Relaxed structures from a DFT study of these cases:
- a 2-atom Zn cluster on Cu(100)
- a single Zn adatom on Cu(100)
- a 3-atom Zn cluster on Cu(100)
- a 4-atom Zn cluster on Cu(100)
- a 5-atom Zn cluster on Cu(100)
- a 6-atom Zn cluster on Cu(100)

They can include metastable forms and reference structures, such as a clean host or a free molecule. Learned potentials proposed many of the starting structures, and made any amorphous part.

A slab (Cu80Zn4), relaxed in r2SCAN+rVV10 with the first 32 atoms held:
84
Lattice="10.0709 0 0 0 10.0709 0 0 0 25.6" pbc="T T F"
Cu 0 0 2
Cu 2.518 0 2
Cu 5.035 0 2
Cu 7.553 0 2
Cu 0 2.518 2
Cu 2.518 2.518 2
Cu 5.035 2.518 2
Cu 7.553 2.518 2
Cu 0 5.035 2
Cu 2.518 5.035 2
Cu 5.035 5.035 2
Cu 7.553 5.035 2
Cu 0 7.553 2
Cu 2.518 7.553 2
Cu 5.035 7.553 2
Cu 7.553 7.553 2
Cu 1.259 1.259 3.78
Cu 3.777 1.259 3.78
Cu 6.294 1.259 3.78
Cu 8.812 1.259 3.78
Cu 1.259 3.777 3.78
Cu 3.777 3.777 3.78
Cu 6.294 3.777 3.78
Cu 8.812 3.777 3.78
Cu 1.259 6.294 3.78
Cu 3.777 6.294 3.78
Cu 6.294 6.294 3.78
Cu 8.812 6.294 3.78
Cu 1.259 8.812 3.78
Cu 3.777 8.812 3.78
Cu 6.294 8.812 3.78
Cu 8.812 8.812 3.78
Cu 0.003 0.001 5.567
Cu 2.515 0 5.567
Cu 5.033 0.002 5.561
Cu 7.556 0.002 5.561
Cu 0.002 2.517 5.567
Cu 2.516 2.517 5.567
Cu 5.037 2.519 5.568
Cu 7.552 2.519 5.567
Cu -0.001 5.033 5.565
Cu 2.519 5.033 5.565
Cu 5.034 5.037 5.561
Cu 7.555 5.037 5.561
Cu 5.035 7.548 5.566
Cu 7.553 7.548 5.566
Cu -0.001 7.556 5.564
Cu 2.518 7.556 5.564
Cu 6.294 1.258 7.346
Cu 6.294 3.787 7.347
Cu 1.259 6.296 7.348
Cu 6.294 8.809 7.327
Cu 1.259 1.258 7.364
Cu 3.783 1.258 7.356
Cu 8.806 1.258 7.356
Cu 1.259 3.776 7.354
Cu 3.786 3.774 7.357
Cu 8.803 3.774 7.357
Cu 3.781 6.295 7.351
Cu 6.294 6.288 7.36
Cu 8.808 6.295 7.351
Cu 1.259 8.812 7.356
Cu 3.788 8.815 7.356
Cu 8.801 8.815 7.355
Cu 5.026 0.025 9.119
Cu 7.563 0.025 9.119
Cu 2.519 2.519 9.086
Cu 5.026 2.49 9.119
Cu 7.563 2.49 9.119
Cu 10.069 2.519 9.085
Cu 0.014 5.036 9.082
Cu 2.504 5.036 9.082
Cu 4.97 5.033 9.136
Cu 7.619 5.033 9.136
Cu 0.007 7.553 9.082
Cu 2.51 7.553 9.082
Cu 4.991 7.56 9.128
Cu 7.598 7.56 9.127
Cu 2.52 10.069 9.086
Cu 10.068 10.069 9.086
Zn 6.294 3.738 10.779
Zn 6.294 6.26 10.834
Zn 6.294 8.884 10.799
Zn 6.303 7.543 13.007

A slab (Cu80Zn4), relaxed in RPBE with the first 32 atoms held:
84
Lattice="10.3891 0 0 0 10.3891 0 0 0 26.409" pbc="T T F"
Cu 0 0 2.063
Cu 2.598 0 2.063
Cu 5.194 0 2.063
Cu 7.792 0 2.063
Cu 0 2.598 2.063
Cu 2.598 2.598 2.063
Cu 5.194 2.598 2.063
Cu 7.792 2.598 2.063
Cu 0 5.194 2.063
Cu 2.598 5.194 2.063
Cu 5.194 5.194 2.063
Cu 7.792 5.194 2.063
Cu 0 7.792 2.063
Cu 2.598 7.792 2.063
Cu 5.194 7.792 2.063
Cu 7.792 7.792 2.063
Cu 1.299 1.299 3.9
Cu 3.896 1.299 3.9
Cu 6.493 1.299 3.9
Cu 9.091 1.299 3.9
Cu 1.299 3.896 3.9
Cu 3.896 3.896 3.9
Cu 6.493 3.896 3.9
Cu 9.091 3.896 3.9
Cu 1.299 6.493 3.9
Cu 3.896 6.493 3.9
Cu 6.493 6.493 3.9
Cu 9.091 6.493 3.9
Cu 1.299 9.091 3.9
Cu 3.896 9.091 3.9
Cu 6.493 9.091 3.9
Cu 9.091 9.091 3.9
Cu -0.001 0.002 5.738
Cu 2.605 0.001 5.734
Cu 0 2.598 5.738
Cu 2.595 2.596 5.733
Cu 5.197 2.595 5.737
Cu 7.794 2.598 5.741
Cu 0.001 5.195 5.739
Cu 2.596 5.197 5.74
Cu 5.195 5.195 5.736
Cu 7.793 5.192 5.736
Cu 0.001 7.79 5.737
Cu 2.6 7.788 5.733
Cu 5.193 7.798 5.746
Cu 7.787 7.798 5.745
Cu 5.187 10.386 5.733
Cu 7.794 10.387 5.734
Cu 1.298 1.286 7.577
Cu 3.898 1.301 7.574
Cu 6.499 1.285 7.566
Cu 9.086 1.294 7.585
Cu 1.299 3.893 7.576
Cu 3.903 3.894 7.574
Cu 6.497 3.892 7.575
Cu 9.089 3.897 7.585
Cu 1.295 6.501 7.582
Cu 3.9 6.496 7.584
Cu 6.492 6.502 7.576
Cu 9.084 6.5 7.581
Cu 1.311 9.09 7.563
Cu 3.889 9.084 7.595
Cu 6.481 9.107 7.59
Cu 9.092 9.092 7.576
Cu 2.6 2.605 9.346
Cu 10.382 0.008 9.395
Cu 2.582 0.056 9.411
Cu 5.144 0.051 9.404
Cu 0.006 2.596 9.353
Cu 5.194 2.634 9.392
Cu 7.815 2.633 9.392
Cu -0.001 5.195 9.354
Cu 2.598 5.175 9.352
Cu 5.202 5.184 9.358
Cu 7.787 5.203 9.359
Cu 2.587 7.715 9.412
Cu 5.204 7.726 9.422
Cu 7.808 7.774 9.396
Cu 10.358 7.778 9.389
Cu 7.86 10.381 9.421
Zn 6.543 1.36 11.142
Zn 1.264 9.061 11.135
Zn 6.526 9.055 11.148
Zn 3.884 9.044 11.199

A slab (Cu80Zn4), relaxed in PBEsol with the first 32 atoms held:
84
Lattice="10.08 0 0 0 10.08 0 0 0 25.623" pbc="T T F"
Cu 0 0 2.002
Cu 2.52 0 2.002
Cu 5.04 0 2.002
Cu 7.56 0 2.002
Cu 0 2.52 2.002
Cu 2.52 2.52 2.002
Cu 5.04 2.52 2.002
Cu 7.56 2.52 2.002
Cu 0 5.04 2.002
Cu 2.52 5.04 2.002
Cu 5.04 5.04 2.002
Cu 7.56 5.04 2.002
Cu 0 7.56 2.002
Cu 2.52 7.56 2.002
Cu 5.04 7.56 2.002
Cu 7.56 7.56 2.002
Cu 1.26 1.26 3.783
Cu 3.78 1.26 3.783
Cu 6.3 1.26 3.783
Cu 8.82 1.26 3.783
Cu 1.26 3.78 3.783
Cu 3.78 3.78 3.783
Cu 6.3 3.78 3.783
Cu 8.82 3.78 3.783
Cu 1.26 6.3 3.783
Cu 3.78 6.3 3.783
Cu 6.3 6.3 3.783
Cu 8.82 6.3 3.783
Cu 1.26 8.82 3.783
Cu 3.78 8.82 3.783
Cu 6.3 8.82 3.783
Cu 8.82 8.82 3.783
Cu 0 0.001 5.569
Cu 2.527 0 5.567
Cu 0 2.523 5.567
Cu 2.518 2.52 5.563
Cu 5.043 2.518 5.569
Cu 7.561 2.522 5.571
Cu 0.002 5.039 5.567
Cu 2.518 5.042 5.569
Cu 5.04 5.04 5.566
Cu 7.561 5.037 5.565
Cu 0.001 7.558 5.568
Cu 2.523 7.556 5.565
Cu 5.039 7.566 5.577
Cu 7.556 7.565 5.575
Cu 5.033 10.076 5.566
Cu 7.561 10.077 5.566
Cu 6.306 1.25 7.348
Cu 3.781 1.265 7.349
Cu 1.269 8.819 7.344
Cu 1.258 1.251 7.353
Cu 8.817 1.26 7.357
Cu 1.26 3.778 7.356
Cu 3.785 3.78 7.352
Cu 6.303 3.779 7.354
Cu 8.821 3.783 7.363
Cu 1.256 6.306 7.358
Cu 3.784 6.299 7.358
Cu 6.3 6.305 7.353
Cu 8.814 6.301 7.354
Cu 3.772 8.812 7.376
Cu 6.292 8.833 7.371
Cu 8.822 8.82 7.351
Cu 4.991 0.049 9.12
Cu 10.071 0.013 9.118
Cu 2.504 0.059 9.132
Cu 0.006 2.519 9.086
Cu 2.522 2.529 9.078
Cu 5.034 2.559 9.115
Cu 7.584 2.557 9.115
Cu 0 5.041 9.085
Cu 2.522 5.021 9.084
Cu 5.046 5.028 9.092
Cu 7.555 5.047 9.092
Cu 2.51 7.483 9.133
Cu 5.05 7.49 9.143
Cu 7.58 7.538 9.12
Cu 10.046 7.545 9.111
Cu 7.633 10.074 9.141
Zn 6.342 1.308 10.777
Zn 1.233 8.794 10.772
Zn 3.77 8.779 10.838
Zn 6.325 8.794 10.791

A slab (Cu80Zn4), relaxed in RPBE with the first 32 atoms held:
84
Lattice="10.3891 0 0 0 10.3891 0 0 0 26.409" pbc="T T F"
Cu 0 0 2.063
Cu 2.598 0 2.063
Cu 5.194 0 2.063
Cu 7.792 0 2.063
Cu 0 2.598 2.063
Cu 2.598 2.598 2.063
Cu 5.194 2.598 2.063
Cu 7.792 2.598 2.063
Cu 0 5.194 2.063
Cu 2.598 5.194 2.063
Cu 5.194 5.194 2.063
Cu 7.792 5.194 2.063
Cu 0 7.792 2.063
Cu 2.598 7.792 2.063
Cu 5.194 7.792 2.063
Cu 7.792 7.792 2.063
Cu 1.299 1.299 3.9
Cu 3.896 1.299 3.9
Cu 6.493 1.299 3.9
Cu 9.091 1.299 3.9
Cu 1.299 3.896 3.9
Cu 3.896 3.896 3.9
Cu 6.493 3.896 3.9
Cu 9.091 3.896 3.9
Cu 1.299 6.493 3.9
Cu 3.896 6.493 3.9
Cu 6.493 6.493 3.9
Cu 9.091 6.493 3.9
Cu 1.299 9.091 3.9
Cu 3.896 9.091 3.9
Cu 6.493 9.091 3.9
Cu 9.091 9.091 3.9
Cu 0.001 0 5.74
Cu 2.597 0 5.74
Cu 5.192 0.002 5.732
Cu 7.795 0.002 5.732
Cu 0 2.597 5.74
Cu 2.598 2.597 5.74
Cu 5.196 2.599 5.74
Cu 7.791 2.599 5.739
Cu 2.601 5.193 5.737
Cu 5.192 5.198 5.731
Cu 7.795 5.198 5.731
Cu 10.386 5.193 5.737
Cu 2.6 7.794 5.737
Cu 5.193 7.786 5.736
Cu 7.794 7.786 5.735
Cu 10.386 7.794 5.737
Cu 6.493 9.082 7.547
Cu 1.299 1.297 7.585
Cu 3.906 1.298 7.585
Cu 6.493 1.298 7.573
Cu 9.08 1.298 7.585
Cu 1.299 3.896 7.574
Cu 3.909 3.895 7.585
Cu 6.493 3.911 7.566
Cu 9.078 3.895 7.584
Cu 1.299 6.495 7.571
Cu 3.905 6.495 7.583
Cu 6.493 6.487 7.583
Cu 9.081 6.495 7.583
Cu 1.299 9.091 7.576
Cu 3.912 9.092 7.585
Cu 9.074 9.092 7.585
Cu 0.014 5.194 9.349
Cu 2.583 5.194 9.349
Cu 0.008 7.793 9.348
Cu 2.59 7.793 9.348
Cu 5.189 0.021 9.394
Cu 7.797 0.021 9.394
Cu 0 2.598 9.353
Cu 2.598 2.598 9.353
Cu 5.188 2.573 9.393
Cu 7.799 2.573 9.393
Cu 5.134 5.193 9.42
Cu 7.853 5.193 9.42
Cu 5.155 7.798 9.416
Cu 7.831 7.798 9.416
Cu 2.599 10.388 9.353
Cu 10.388 10.388 9.353
Zn 6.493 3.838 11.146
Zn 6.493 6.459 11.212
Zn 6.494 9.18 11.175
Zn 6.504 7.776 13.565

A slab (Cu80Zn4), relaxed in PBEsol with the first 32 atoms held:
84
Lattice="10.08 0 0 0 10.08 0 0 0 25.623" pbc="T T F"
Cu 0 0 2.002
Cu 2.52 0 2.002
Cu 5.04 0 2.002
Cu 7.56 0 2.002
Cu 0 2.52 2.002
Cu 2.52 2.52 2.002
Cu 5.04 2.52 2.002
Cu 7.56 2.52 2.002
Cu 0 5.04 2.002
Cu 2.52 5.04 2.002
Cu 5.04 5.04 2.002
Cu 7.56 5.04 2.002
Cu 0 7.56 2.002
Cu 2.52 7.56 2.002
Cu 5.04 7.56 2.002
Cu 7.56 7.56 2.002
Cu 1.26 1.26 3.783
Cu 3.78 1.26 3.783
Cu 6.3 1.26 3.783
Cu 8.82 1.26 3.783
Cu 1.26 3.78 3.783
Cu 3.78 3.78 3.783
Cu 6.3 3.78 3.783
Cu 8.82 3.78 3.783
Cu 1.26 6.3 3.783
Cu 3.78 6.3 3.783
Cu 6.3 6.3 3.783
Cu 8.82 6.3 3.783
Cu 1.26 8.82 3.783
Cu 3.78 8.82 3.783
Cu 6.3 8.82 3.783
Cu 8.82 8.82 3.783
Cu 0.003 0 5.57
Cu 2.517 0 5.571
Cu 5.037 0.002 5.564
Cu 7.563 0.002 5.564
Cu 0.002 2.519 5.57
Cu 2.518 2.52 5.57
Cu 5.042 2.522 5.571
Cu 7.558 2.522 5.57
Cu -0.001 5.038 5.568
Cu 2.521 5.038 5.568
Cu 5.038 5.042 5.564
Cu 7.562 5.042 5.564
Cu -0.001 7.562 5.567
Cu 2.521 7.562 5.567
Cu 5.04 7.555 5.569
Cu 7.56 7.555 5.569
Cu 6.3 1.259 7.35
Cu 6.3 8.817 7.331
Cu 1.26 1.259 7.367
Cu 3.786 1.259 7.359
Cu 8.814 1.259 7.359
Cu 1.26 3.78 7.357
Cu 3.789 3.777 7.361
Cu 6.3 3.791 7.351
Cu 8.811 3.777 7.361
Cu 1.26 6.302 7.352
Cu 3.784 6.301 7.355
Cu 6.3 6.293 7.363
Cu 8.816 6.301 7.355
Cu 1.26 8.82 7.359
Cu 3.791 8.823 7.359
Cu 8.809 8.823 7.359
Cu 5.031 0.025 9.119
Cu 7.569 0.025 9.119
Cu 2.521 2.521 9.086
Cu 5.031 2.492 9.12
Cu 7.569 2.492 9.12
Cu 10.079 2.521 9.086
Cu 0.013 5.041 9.082
Cu 2.506 5.04 9.082
Cu 4.974 5.037 9.137
Cu 7.626 5.037 9.136
Cu 0.007 7.56 9.082
Cu 2.513 7.56 9.082
Cu 4.995 7.567 9.128
Cu 7.605 7.567 9.128
Cu 2.522 10.078 9.087
Cu 10.077 10.078 9.087
Zn 6.3 3.742 10.781
Zn 6.3 6.266 10.836
Zn 6.3 8.892 10.801
Zn 6.309 7.549 13.012

A slab (Cu80Zn5), relaxed in r2SCAN+rVV10 with the first 32 atoms held:
85
Lattice="10.0709 0 0 0 10.0709 0 0 0 25.6" pbc="T T F"
Cu 0 0 2
Cu 2.518 0 2
Cu 5.035 0 2
Cu 7.553 0 2
Cu 0 2.518 2
Cu 2.518 2.518 2
Cu 5.035 2.518 2
Cu 7.553 2.518 2
Cu 0 5.035 2
Cu 2.518 5.035 2
Cu 5.035 5.035 2
Cu 7.553 5.035 2
Cu 0 7.553 2
Cu 2.518 7.553 2
Cu 5.035 7.553 2
Cu 7.553 7.553 2
Cu 1.259 1.259 3.78
Cu 3.777 1.259 3.78
Cu 6.294 1.259 3.78
Cu 8.812 1.259 3.78
Cu 1.259 3.777 3.78
Cu 3.777 3.777 3.78
Cu 6.294 3.777 3.78
Cu 8.812 3.777 3.78
Cu 1.259 6.294 3.78
Cu 3.777 6.294 3.78
Cu 6.294 6.294 3.78
Cu 8.812 6.294 3.78
Cu 1.259 8.812 3.78
Cu 3.777 8.812 3.78
Cu 6.294 8.812 3.78
Cu 8.812 8.812 3.78
Cu 2.518 0 5.566
Cu 5.041 0 5.563
Cu 2.521 2.519 5.565
Cu 5.037 2.521 5.564
Cu 7.551 2.515 5.57
Cu 10.069 2.516 5.569
Cu 0.001 5.039 5.565
Cu 2.519 5.036 5.564
Cu 5.033 5.033 5.564
Cu 7.553 5.036 5.566
Cu 0.003 7.554 5.564
Cu 2.515 7.551 5.564
Cu 5.035 7.552 5.561
Cu 7.553 7.559 5.563
Cu 7.551 10.069 5.571
Cu 10.068 10.068 5.57
Cu 1.258 1.26 7.349
Cu 3.785 1.262 7.343
Cu 1.255 3.772 7.349
Cu 8.813 3.776 7.349
Cu 3.775 6.292 7.348
Cu 6.301 6.291 7.348
Cu 8.816 6.303 7.343
Cu 3.773 8.818 7.348
Cu 6.292 8.81 7.346
Cu 6.29 1.267 7.372
Cu 8.806 1.252 7.356
Cu 3.772 3.773 7.361
Cu 6.298 3.776 7.354
Cu 1.255 6.29 7.361
Cu 1.259 8.816 7.353
Cu 8.82 8.808 7.372
Cu 0.06 0.014 9.143
Cu 0.016 2.534 9.123
Cu 2.483 2.532 9.116
Cu 5.032 2.591 9.136
Cu 7.567 2.578 9.143
Cu 0.014 5 9.116
Cu 2.518 5.035 9.091
Cu 7.54 5.023 9.117
Cu 5.035 5.054 9.088
Cu 0.073 7.55 9.136
Cu 5.024 7.542 9.078
Cu 7.494 7.54 9.132
Cu 2.536 7.553 9.088
Cu 5.023 10.011 9.132
Cu 7.516 10.034 9.12
Cu 2.505 10.058 9.117
Zn 3.752 1.277 10.771
Zn 6.289 1.292 10.846
Zn 8.839 1.286 10.805
Zn 8.831 6.269 10.771
Zn 8.845 8.806 10.846

A slab (Cu80Zn5), relaxed in r2SCAN+rVV10 with the first 32 atoms held:
85
Lattice="10.0709 0 0 0 10.0709 0 0 0 25.6" pbc="T T F"
Cu 0 0 2
Cu 2.518 0 2
Cu 5.035 0 2
Cu 7.553 0 2
Cu 0 2.518 2
Cu 2.518 2.518 2
Cu 5.035 2.518 2
Cu 7.553 2.518 2
Cu 0 5.035 2
Cu 2.518 5.035 2
Cu 5.035 5.035 2
Cu 7.553 5.035 2
Cu 0 7.553 2
Cu 2.518 7.553 2
Cu 5.035 7.553 2
Cu 7.553 7.553 2
Cu 1.259 1.259 3.78
Cu 3.777 1.259 3.78
Cu 6.294 1.259 3.78
Cu 8.812 1.259 3.78
Cu 1.259 3.777 3.78
Cu 3.777 3.777 3.78
Cu 6.294 3.777 3.78
Cu 8.812 3.777 3.78
Cu 1.259 6.294 3.78
Cu 3.777 6.294 3.78
Cu 6.294 6.294 3.78
Cu 8.812 6.294 3.78
Cu 1.259 8.812 3.78
Cu 3.777 8.812 3.78
Cu 6.294 8.812 3.78
Cu 8.812 8.812 3.78
Cu 0 0.004 5.566
Cu 7.55 0.005 5.561
Cu -0.001 2.519 5.567
Cu 2.515 2.521 5.566
Cu 5.035 2.519 5.564
Cu 7.556 2.517 5.565
Cu -0.001 5.035 5.568
Cu 2.515 5.032 5.566
Cu 5.035 5.035 5.564
Cu 7.556 5.037 5.566
Cu 0 7.55 5.566
Cu 7.55 7.548 5.561
Cu 2.52 7.56 5.568
Cu 5.039 7.562 5.57
Cu 2.52 10.065 5.568
Cu 5.038 10.063 5.57
Cu 3.772 1.252 7.338
Cu 3.77 3.777 7.349
Cu 3.772 6.301 7.338
Cu 1.254 8.812 7.348
Cu 8.805 8.812 7.339
Cu 1.269 1.258 7.357
Cu 6.288 1.264 7.352
Cu 8.816 1.253 7.354
Cu 1.259 3.777 7.363
Cu 6.287 3.777 7.351
Cu 8.812 3.777 7.359
Cu 1.269 6.295 7.358
Cu 6.289 6.29 7.352
Cu 8.816 6.3 7.355
Cu 3.781 8.812 7.385
Cu 6.311 8.812 7.362
Cu 0.016 0.016 9.117
Cu 5.075 0.037 9.122
Cu 7.568 0.068 9.133
Cu 2.503 2.541 9.125
Cu 5.035 2.549 9.119
Cu 7.549 2.531 9.085
Cu 10.068 2.516 9.091
Cu 2.504 5.012 9.125
Cu 5.035 5.005 9.12
Cu 7.549 5.023 9.085
Cu 10.068 5.038 9.091
Cu 0.016 7.538 9.117
Cu 5.075 7.516 9.122
Cu 7.568 7.486 9.133
Cu 2.461 7.558 9.142
Cu 2.461 10.067 9.142
Zn 3.749 1.283 10.793
Zn 3.749 6.271 10.793
Zn 8.83 8.812 10.774
Zn 3.745 8.812 10.867
Zn 6.309 8.812 10.864

A slab (Cu80Zn5), relaxed in r2SCAN+rVV10 with the first 32 atoms held:
85
Lattice="10.0709 0 0 0 10.0709 0 0 0 25.6" pbc="T T F"
Cu 0 0 2
Cu 2.518 0 2
Cu 5.035 0 2
Cu 7.553 0 2
Cu 0 2.518 2
Cu 2.518 2.518 2
Cu 5.035 2.518 2
Cu 7.553 2.518 2
Cu 0 5.035 2
Cu 2.518 5.035 2
Cu 5.035 5.035 2
Cu 7.553 5.035 2
Cu 0 7.553 2
Cu 2.518 7.553 2
Cu 5.035 7.553 2
Cu 7.553 7.553 2
Cu 1.259 1.259 3.78
Cu 3.777 1.259 3.78
Cu 6.294 1.259 3.78
Cu 8.812 1.259 3.78
Cu 1.259 3.777 3.78
Cu 3.777 3.777 3.78
Cu 6.294 3.777 3.78
Cu 8.812 3.777 3.78
Cu 1.259 6.294 3.78
Cu 3.777 6.294 3.78
Cu 6.294 6.294 3.78
Cu 8.812 6.294 3.78
Cu 1.259 8.812 3.78
Cu 3.777 8.812 3.78
Cu 6.294 8.812 3.78
Cu 8.812 8.812 3.78
Cu 0 0.004 5.566
Cu 2.525 0.007 5.562
Cu 7.546 0.007 5.562
Cu 0 2.518 5.567
Cu 2.516 2.518 5.572
Cu 5.035 2.518 5.559
Cu 7.555 2.518 5.572
Cu 0 5.032 5.566
Cu 2.525 5.028 5.563
Cu 5.035 5.037 5.573
Cu 7.546 5.028 5.563
Cu 0 7.553 5.565
Cu 2.521 7.553 5.566
Cu 5.035 7.553 5.567
Cu 7.55 7.553 5.566
Cu 5.035 10.069 5.573
Cu 1.269 6.284 7.331
Cu 8.802 6.284 7.331
Cu 1.269 8.822 7.331
Cu 8.802 8.822 7.331
Cu 1.253 1.258 7.363
Cu 3.775 1.257 7.356
Cu 6.296 1.257 7.356
Cu 8.818 1.258 7.363
Cu 1.253 3.778 7.363
Cu 3.775 3.778 7.356
Cu 6.296 3.778 7.356
Cu 8.818 3.778 7.363
Cu 3.775 6.3 7.363
Cu 6.296 6.3 7.363
Cu 3.775 8.806 7.363
Cu 6.296 8.806 7.363
Cu 0 7.553 9.021
Cu 2.542 0.025 9.115
Cu 7.529 0.025 9.115
Cu 0 2.518 9.115
Cu 2.517 2.518 9.098
Cu 5.036 2.518 9.081
Cu 7.555 2.518 9.098
Cu 2.542 5.011 9.115
Cu 5.035 5.037 9.098
Cu 7.529 5.011 9.115
Cu 5.035 7.553 9.115
Cu 5.035 10.07 9.098
Cu 0 0.044 9.153
Cu 0 4.992 9.153
Cu 2.562 7.553 9.153
Cu 7.509 7.553 9.153
Zn 1.358 6.195 10.857
Zn 8.713 6.195 10.857
Zn 1.358 8.912 10.857
Zn 8.713 8.911 10.857
Zn 0 7.553 12.47

A slab (Cu80Zn5), relaxed in RPBE with the first 32 atoms held:
85
Lattice="10.3891 0 0 0 10.3891 0 0 0 26.409" pbc="T T F"
Cu 0 0 2.063
Cu 2.598 0 2.063
Cu 5.194 0 2.063
Cu 7.792 0 2.063
Cu 0 2.598 2.063
Cu 2.598 2.598 2.063
Cu 5.194 2.598 2.063
Cu 7.792 2.598 2.063
Cu 0 5.194 2.063
Cu 2.598 5.194 2.063
Cu 5.194 5.194 2.063
Cu 7.792 5.194 2.063
Cu 0 7.792 2.063
Cu 2.598 7.792 2.063
Cu 5.194 7.792 2.063
Cu 7.792 7.792 2.063
Cu 1.299 1.299 3.9
Cu 3.896 1.299 3.9
Cu 6.493 1.299 3.9
Cu 9.091 1.299 3.9
Cu 1.299 3.896 3.9
Cu 3.896 3.896 3.9
Cu 6.493 3.896 3.9
Cu 9.091 3.896 3.9
Cu 1.299 6.493 3.9
Cu 3.896 6.493 3.9
Cu 6.493 6.493 3.9
Cu 9.091 6.493 3.9
Cu 1.299 9.091 3.9
Cu 3.896 9.091 3.9
Cu 6.493 9.091 3.9
Cu 9.091 9.091 3.9
Cu 2.597 -0.001 5.738
Cu 5.201 0 5.733
Cu 2.6 2.599 5.738
Cu 5.197 2.602 5.736
Cu 7.789 2.595 5.742
Cu 10.387 2.595 5.742
Cu 0.002 5.197 5.738
Cu 2.597 5.194 5.738
Cu 5.193 5.191 5.738
Cu 7.791 5.194 5.738
Cu 0.005 7.795 5.735
Cu 2.594 7.791 5.737
Cu 5.195 7.792 5.733
Cu 7.791 7.799 5.732
Cu 7.789 10.386 5.74
Cu 10.387 10.386 5.742
Cu 1.297 1.299 7.575
Cu 3.908 1.302 7.564
Cu 6.49 1.306 7.594
Cu 9.079 1.288 7.577
Cu 1.292 3.889 7.581
Cu 3.892 3.889 7.586
Cu 6.5 3.895 7.584
Cu 9.09 3.894 7.575
Cu 1.292 6.489 7.586
Cu 3.894 6.492 7.569
Cu 6.504 6.491 7.574
Cu 9.094 6.505 7.564
Cu 1.297 9.097 7.584
Cu 3.894 9.101 7.574
Cu 6.493 9.091 7.573
Cu 9.098 9.087 7.594
Cu 5.185 7.782 9.344
Cu 0.058 0.015 9.421
Cu 0.012 2.609 9.396
Cu 2.564 2.609 9.392
Cu 5.19 2.673 9.414
Cu 7.806 2.655 9.421
Cu 0.012 5.161 9.391
Cu 2.598 5.195 9.357
Cu 5.195 5.215 9.354
Cu 7.784 5.185 9.393
Cu 0.075 7.788 9.413
Cu 2.617 7.792 9.354
Cu 7.736 7.78 9.409
Cu 5.183 10.333 9.409
Cu 7.753 10.35 9.402
Cu 2.587 10.381 9.393
Zn 3.863 1.32 11.131
Zn 9.114 6.46 11.131
Zn 6.485 1.342 11.203
Zn 9.126 1.334 11.159
Zn 9.134 9.082 11.203

A slab (Cu80Zn5), relaxed in PBEsol with the first 32 atoms held:
85
Lattice="10.08 0 0 0 10.08 0 0 0 25.623" pbc="T T F"
Cu 0 0 2.002
Cu 2.52 0 2.002
Cu 5.04 0 2.002
Cu 7.56 0 2.002
Cu 0 2.52 2.002
Cu 2.52 2.52 2.002
Cu 5.04 2.52 2.002
Cu 7.56 2.52 2.002
Cu 0 5.04 2.002
Cu 2.52 5.04 2.002
Cu 5.04 5.04 2.002
Cu 7.56 5.04 2.002
Cu 0 7.56 2.002
Cu 2.52 7.56 2.002
Cu 5.04 7.56 2.002
Cu 7.56 7.56 2.002
Cu 1.26 1.26 3.783
Cu 3.78 1.26 3.783
Cu 6.3 1.26 3.783
Cu 8.82 1.26 3.783
Cu 1.26 3.78 3.783
Cu 3.78 3.78 3.783
Cu 6.3 3.78 3.783
Cu 8.82 3.78 3.783
Cu 1.26 6.3 3.783
Cu 3.78 6.3 3.783
Cu 6.3 6.3 3.783
Cu 8.82 6.3 3.783
Cu 1.26 8.82 3.783
Cu 3.78 8.82 3.783
Cu 6.3 8.82 3.783
Cu 8.82 8.82 3.783
Cu 2.52 0 5.569
Cu 5.045 0 5.566
Cu 2.524 2.521 5.568
Cu 5.041 2.523 5.567
Cu 7.557 2.517 5.573
Cu 10.078 2.518 5.572
Cu 0.001 5.044 5.568
Cu 2.521 5.041 5.567
Cu 5.038 5.037 5.567
Cu 7.56 5.04 5.569
Cu 0.003 7.561 5.567
Cu 2.518 7.557 5.567
Cu 5.039 7.559 5.564
Cu 7.56 7.565 5.566
Cu 7.558 10.078 5.574
Cu 10.077 10.077 5.573
Cu 3.788 1.263 7.347
Cu 8.823 6.309 7.347
Cu 6.298 8.818 7.35
Cu 1.259 1.261 7.352
Cu 6.296 1.268 7.375
Cu 8.813 1.254 7.36
Cu 1.256 3.776 7.352
Cu 3.776 3.776 7.365
Cu 6.304 3.78 7.357
Cu 8.821 3.779 7.353
Cu 1.256 6.296 7.364
Cu 3.778 6.298 7.351
Cu 6.306 6.297 7.352
Cu 1.26 8.823 7.357
Cu 3.777 8.826 7.352
Cu 8.828 8.816 7.375
Cu 0.06 0.013 9.144
Cu 0.016 2.536 9.123
Cu 2.485 2.534 9.116
Cu 5.036 2.593 9.137
Cu 7.573 2.581 9.144
Cu 0.014 5.005 9.116
Cu 2.52 5.04 9.091
Cu 7.547 5.027 9.118
Cu 5.04 5.058 9.089
Cu 5.029 7.548 9.079
Cu 7.5 7.547 9.132
Cu 0.073 7.556 9.137
Cu 2.538 7.56 9.089
Cu 5.027 10.02 9.132
Cu 7.523 10.043 9.121
Cu 2.507 10.067 9.118
Zn 3.755 1.279 10.773
Zn 6.294 1.293 10.848
Zn 8.847 1.287 10.807
Zn 8.839 6.275 10.773
Zn 8.853 8.814 10.848
